Simulation summary

We ran r²SCAN on V₃O₇ in Pmmn and found that its shear modulus G is 39 GPa and its tensile modulus is 96 GPa.
We ran r²SCAN on Na₄Sn₂Si₃O₁₂ in R3̄c and found that its shear modulus G is 67 GPa and its tensile modulus is 169 GPa.
When TaN in P6₃/mmc is calculated with r²SCAN, the shear modulus G is 235 GPa and the tensile modulus is 578 GPa. Experimentally, TaN (hcp) has a Young's modulus of 575.6 GPa.
When YCoNi₃B in P6/mmm is calculated with r²SCAN, the shear modulus G is 73 GPa and the tensile modulus is 190 GPa.
We ran r²SCAN on ScNb3Mo2N6 in P-6 and found that its shear modulus G is 232 GPa and its tensile modulus is 562 GPa.
When Cu₂₁Mn₃Si₃O₁₂(PO₄)₅ in P1 is calculated with r²SCAN, the shear modulus G is 22 GPa and the tensile modulus is 60 GPa.
We ran r²SCAN on Na2Ti4O9 in C2/m and found that its shear modulus G is 41 GPa and its tensile modulus is 111 GPa.
We ran r²SCAN on HgScHf2N2 in P63/mmc and found that its shear modulus G is 108 GPa and its tensile modulus is 268 GPa.
When Mn₅Ga₃ in Cmmm is calculated with r²SCAN, the shear modulus G is 55 GPa and the tensile modulus is 135 GPa.
When Sc₃TiO₆ in Ia3̄ is calculated with r2SCAN+U, the shear modulus G is 80 GPa and the tensile modulus is 209 GPa.
When Cs₆InAs₃ in P2₁/m is calculated with r2SCAN+rVV10, the shear modulus G is 10 GPa and the tensile modulus is 25 GPa.
We ran r2SCAN+D4 on Cd₂SbBr₂ in P2₁/c and found that its shear modulus G is 10 GPa and its tensile modulus is 27 GPa.